First-principles data

## monoclinic ZrO2 in P21/c, Au on Zr's site, charge +2, spin 1/2, about C1 symmetry, nucleus: Au with 6 O at 1.96 to 2.07 Å, part of the defect, 2.89 Å from the atom with the most spin
HSE06 results
remark: transition-metal guests' couplings missed their lab check
A(¹⁹⁷Au) principal value (smallest in magnitude): -2.55 MHz
middle-magnitude ¹⁹⁷Au hyperfine A-tensor eigenvalue: -2.74 MHz
¹⁹⁷Au principal hyperfine coupling constant of largest magnitude: -2.93 MHz
¹⁹⁷Au isotropic hyperfine coupling from core spin polarization: 0.14 MHz